Computed values

RhSbAs (space group P2₁/c, #14) by r²SCAN+rVV10 => bulk modulus B0 136 GPa
AlSbO₃(0001) slab (space group R3̄, #148) by r2SCAN => ionization potential (IP) 5.42 eV
AcSb (space group Fm3̄m, #225) by HSE06 => computed Eg (direct) 0.63 eV
phenacite-type germanium nitride by diffusion Monte Carlo on cohesion (with LDA's fixed nodes) => diffusion Monte Carlo cohesive energy 4.67 eV/atom
Cs2KSbBr6 (space group Fm-3m) by HSE06 => computed Eg (direct) 3.60 eV
chalcopyrite BeGeP₂ by the relaxation of a second structure type (r²SCAN) => DFT bandgap difference (α-NaFeO₂ type minus original structure) -1.14 eV, volume change on transformation to the α-NaFeO₂-type structure -15.8 %
LaCoAl4 (space group Pmma), temperature: 300 by scattering in proportion to the density of states in r²SCAN with spin-orbit coupling => undoped Seebeck coefficient at 300 K (scattering rate proportional to the DOS) 31 μV/K
cubic antiperovskite Ca₃BiN by r2SCAN => heat of formation -1.22 eV/atom
MnFeSi₂(111) slab (space group P2₁, #4) by r2SCAN => surface energy γ 2.01 J/m^2
Cd2Ga2Se5 (space group P21) by r²SCAN+rVV10 => heat of formation -0.73 eV/atom
TaFe (space group R-3m) by r2SCAN => heat of formation -0.09 eV/atom
Mo₃CoB₃ (space group Cmcm, #63) by r2SCAN => net magnetization 0.00 Bohr magnetons per atom
MnNiAl2 (space group P4/mmm) by r2SCAN => density 5.48 g/cc, ΔE vs. competing phases 9 meV atom⁻¹, cohesive energy 4.26 eV/atom, density of states at the Fermi level 0.46 per eV per atom
manganese chromite (space group Fd3̄m, #227) by derived from the RPA on the spins' coupling (on r²SCAN+U's orbitals) => ΔE_RPA = E(FM) − E(lowest antiparallel order) 27 meV per magnetic atom
Pr5Co19B6 (space group P6/mmm) by r²SCAN+DMFT at 600 K with a fixed double counting (remark: 4f levels left out) => magnetic-ion character at the poorer band edge in DMFT, set to 0 if gapless or if a wide band determines the gap 0.00 %
Ba₃P₁₄ (space group P2₁/c, #14) by r2SCAN => shear modulus 13 GPa, E-modulus 33 GPa
SiPN₃ (space group P2₁, #4) by r2SCAN => heat of formation -0.81 eV/atom
Hf2Fe3Si (space group P63/mmc) by r²SCAN+rVV10 => bulk modulus B0 172 GPa
Cu₂MgSiTe₃S (space group Cm, #8) by DD-r²SCANH with spin-orbit coupling => minimum direct energy gap less the fundamental gap with the dielectric-dependent hybrid DD-r²SCANH 0.05 eV
K2HgSnTe4 (space group I-42m), (100) surface by r2SCAN => surface energy γ 0.20 J/m^2
Ti₂VO₅ (space group C2/c, #15) by r2SCAN => elastic bulk modulus 197 GPa, shear modulus 88 GPa, E-modulus 230 GPa
Cs₃IrO₄ (space group Pnma, #62) by r2SCAN => heat of formation -1.23 eV/atom
BaTiN₂ (space group P4/nmm, #129) by HSE06 => computed Eg (direct) 1.99 eV
LiAlGeS4 (space group I-4) by r2SCAN => computed Eg 3.08 eV
Pr₁₂Ni₆Tl(100) slab (space group Im3̄, #204), alternate slab termination, spin-restricted by r2SCAN => surface energy γ 0.99 J/m^2
KMnO4 (space group P21/c) by HSE06 => computed Eg (direct) 3.27 eV
AgGaTeSe(101) slab (space group I2₁2₁2₁, #24) by r2SCAN => surface energy γ 0.34 J/m^2
In₂VTe₄ (space group P3̄m1, #164) by r²SCAN+rVV10 => heat of formation -0.49 eV/atom
SrPd₂Bi₂ (space group P2₁/m, #11) by r2SCAN => net magnetization 0.00 Bohr magnetons per atom
Cr2VO6 (space group P42/mnm) by r2SCAN => heat of formation -2.36 eV/atom
CdZn₂O₃ (space group Cmc2₁, #36) by HSE06 => volume per atom 13.2 Å³/atom
Tl₂SnS₃ (space group Cmcm, #63) by r2SCAN => weight loss as sulfur in the first decomposition step 2.6 %